DFT results

AsS₂ (C2), sheet, 3 layers by r2SCAN+D3(BJ) → ionization potential (IP) 5.74 eV
alpha-molybdenum diboride by HSE03 → near-Fermi-level density of states (DOS, window half-width ≈ 0.4 eV) 0.434 states/eV per atom
Zr₃Cr₂N₅ (C2/m), neutral vacant Zr site (site 1 of 2), 30-atom cell, from the pure elements by r2SCAN+rVV10 → formation energy 2.25 eV
Cu₂In₂Sb(110) surface (C2/m), 10.5 Å film by DFT (r2SCAN) → near-Fermi-level density of states (DOS, window half-width ≈ 0.2 eV) 0.294 states/eV per atom
LaMn3Rh3P4 (P-6m2) by DFT (PBEsol) → V/N 13.3 Å³/atom
benitoite-type BaSi₄O₉, substitutional S on the O site (3-fold site), 1 in 18 by DFT (r2SCAN) → a 6.594 Å, unit-cell parameter c 9.518 Å, average nearest-neighbor distance at the 2-coordinate dopant site 2.229 Å, volumetric strain based on volume per atom 4.311 %
YAlO3 (Pnma), Cd substituting for Y, 1 in 8 by hybrid DFT (HSE06) → calculated width of the largest electronic gap close to E_F 5.973 eV, calculated energy of the lowest unoccupied state relative to the highest occupied state 0.219 eV, total spin moment m_s of the cell 1 μ_B, maximum local spin moment 0.314 μ_B
CsHg₂GaTe₄ (I222) by DFT (r2SCAN) → a 7.210 Å, unit-cell parameter b 9.120 Å, unit-cell parameter c 9.762 Å
La₂YB₆ (R-3m) by DFT (r2SCAN) → V/N 13.4 Å³/atom
Mg6PSe5 (R3m), far pair by DFT (LDA) → total spin moment m_s of the cell 1.999 μ_B, maximum local spin moment 0.237 μ_B
V₄CrMn (P4/mmm) by MACE-MPA-0 (machine-learned potential) (remark: without LO-TO splitting) → top zone-centre optical mode 322 1/cm
Pb₃Sn₂SeTe₄(001) surface (I4/mmm), 15.8 Å film by hybrid DFT (HSE06) → calculated smallest direct gap 0.690 eV
CsCuBr3 (C2221), neutral Cs vacancy (18-fold site), 40-atom cell, from the pure elements by hybrid DFT (HSE06) (remark: doubtful: it includes the strain energy of another functional's geometry) → formation energy 4.76 eV
BN (F-43m), neutral B vacancy, 54-atom cell by DFT (PBEsol) → calculated width of the largest electronic gap close to E_F 3.449 eV, calculated energy of the lowest unoccupied state relative to the highest occupied state 0.000 eV; vs measured: undoped BN (zinc blende, F-43m): band gap = 6.1 eV (indirect)
BaMgGa (P4/nmm), substitutional Ca on the Mg site, 1 in 8 by GAM → energy of substitution 0.32 eV
corundum-type divanadium trioxide by HSE12 → maximum local spin moment 1.673 μ_B; vs measured: ordered moment = 1.2 μB (for V)
Tl₃In₃Ga₂C₆ (Pm) by PET-MAD-S 1.6 (machine-learned potential) → frequency of the highest optical mode at Γ in the computed cell 630.0 1/cm
Rh₃Ga(100) surface (Pmmn), 6.6 Å film by DFT (PBEsol) → electron work function 4.94 eV
CoGa2 (Fddd), (010) surface, 8.7 Å film by DFT (r2SCAN) → ⟨d_NN⟩ 2.376 Å, slab thickness between the outermost nuclei 8.052 Å, shortest interatomic distance d_min 2.301 Å
cobalt phosphoselenide(001) surface (P2₁3), 13.8 Å film by EV93 → calculated E_gap 0.29 eV
YAu₂Ga₂ (I4/mmm), neutral Au self-interstitial, 25-atom cell, from the pure elements by hybrid DFT (HSE06) (remark: doubtful: it includes the strain energy of another functional's geometry) → formation energy 1.07 eV
HfIr2Zn (Fm-3m), neutral Ir vacancy, 32-atom cell by LDA+SOC → near-Fermi-level density of states (DOS, window half-width ≈ 0.4 eV) 0.270 states/eV per atom
Ba₃Ti₂PbO₉ (P-3m1), neutral vacant O site (next to 1 Pb and 1 Ti), 30-atom cell, from the pure elements by DFT (r2SCAN) → formation energy 1.88 eV
TiNb₅(100) surface (Cmmm), 4.6 Å film by DFT (r2SCAN) → ⟨d_NN⟩ 2.681 Å, slab thickness between the outermost nuclei 2.187 Å, shortest interatomic distance d_min 2.675 Å
Ag5F6 (C2/m), (010) surface, 4.9 Å film by HISS → calculated E_gap 0.00 eV
Cd5SSe4 (I-4) by vdW-DF2 (remark: doubtful: it includes the strain energy of another functional's geometry) → ΔE_f -0.67 eV atom⁻¹
MgCd₃HgTe₅(010) surface (Cm), 4.6 Å film by DFT (r2SCAN) → ⟨d_NN⟩ 2.752 Å, slab thickness between the outermost nuclei 2.956 Å, shortest interatomic distance d_min 2.724 Å
Mg₃Zr₄ (P6₃/m) by DFT (r2SCAN) → a 8.563 Å, unit-cell parameter c 5.005 Å, density 4.575 g cm⁻³, ⟨d_NN⟩ 3.113 Å, shortest interatomic distance d_min 3.111 Å
Ta3In, (110) film, about 7 Å thick, with Pb for the outermost In by DFT (LDA) → electron work function 4.74 eV
L12 VPt₃, substitutional W on the Pt site, 1 in 24 by DFT (PBEsol) → near-Fermi-level density of states (DOS, window half-width ≈ 0.4 eV) 1.042 states/eV per atom, spin polarization around the Fermi energy 53.06 %, maximum local spin moment 1.417 μ_B
SrYO(110) surface (C2/m), 7.8 Å film by GAM → calculated E_gap 0.00 eV
In₂GaP₂As (Cm), substitutional Ge on the P site (site 2 of 4), 1 in 12 by DFT (PBEsol) → energy of substitution 1.38 eV